DFT results

Q: What does HSE give for L12-ordered AuNi₃ (on the lattice of AuCu3)?
A: The density of states within about 0.2 eV of the Fermi energy is 0.678 states/eV per atom, the spin polarization P close to the Fermi level is -61.70 % and the maximum spin magnetic moment on a single atom is 0.904 μB.

Q: What does r²SCAN give for BaCuAs₂ (R3̄m)?
A: The density of states within about 0.2 eV of the Fermi energy is 0.579 states/eV per atom, the direction-averaged Drude plasma frequency is 4.944 eV, the basal-plane Drude plasma energy ħω_p is 5.589 eV, the Drude ħω_p (c-axis component) is 3.296 eV, the direction-averaged resistivity scaling figure of merit (ρ0λ) is 13.29 10⁻¹⁶ Ω m² and the in-plane ρλ product is 10.93 10⁻¹⁶ Ω m².

Q: What does MS2 give for PtBiTe (Pmn21) (+1.6% uniaxial strain along [001])?
A: The density of states within about 0.2 eV of the Fermi energy is 0.533 states/eV per atom.

Q: What does AM05 give for TaMoRh₆ (P6̄m2)?
A: The density of states within about 0.2 eV of the Fermi energy is 0.713 states/eV per atom.

Task: estimate the r²SCAN result for Mo₆RhCu (Pm3̄).
Answer: density of states within about 0.2 eV of the Fermi energy 1.061 states/eV per atom

Q: What does HISS give for Nb₂Pd (I4/mcm) (remark: doubtful: the average over energy may be far from the value at the Fermi level itself, and can even change the other way)?
A: The density of states within about 0.2 eV of the Fermi energy is 0.800 states/eV per atom.

Q: What does GGA-PBEsol give for BaCoRhGe₂ (I4̄m2)?
A: The density of states within about 0.2 eV of the Fermi energy is 0.338 states/eV per atom, the Hill-averaged shear modulus GH is 43.39 GPa, the Young's modulus E in the Hill approximation is 108.6 GPa, the elastic tensor component C11 is 149.2 GPa, the elastic tensor component C12 is 64.67 GPa and the elastic tensor component C13 is 53.69 GPa.

Q: What does rSCAN give for InYAuAg (F4̄3m)?
A: The density of states within about 0.2 eV of the Fermi energy is 0.349 states/eV per atom.

Q: What does HSEsol give for MgWCl₆ (R3̄) (remark: doubtful: the run may have ended in a false, metastable or unconverged electronic or spin state)?
A: The density of states within about 0.2 eV of the Fermi energy is 0.837 states/eV per atom.

Task: estimate the r²SCAN result for Ti4N3 (Cmmm).
Answer: density of states within about 0.2 eV of the Fermi energy 0.500 states/eV per atom

Task: estimate the GGA-PBEsol result for B19 VPt (Pmma).
Answer: density of states within about 0.2 eV of the Fermi energy 0.943 states/eV per atom, ⟨vF⟩ 3.321 10⁵ m/s, Hill-averaged shear modulus GH 132.7 GPa, Young's modulus E in the Hill approximation 341.7 GPa, Hill-averaged Poisson ratio 0.288 and polycrystalline longitudinal elastic wave velocity vl 5.473 km/s

Task: estimate the LDA result for YVOSe₂ (C2/m) (at 2.5 GPa).
Answer: density of states within about 0.2 eV of the Fermi energy 0.813 states/eV per atom, spin polarization P close to the Fermi level 94.52 % and maximum spin magnetic moment on a single atom 1.807 μB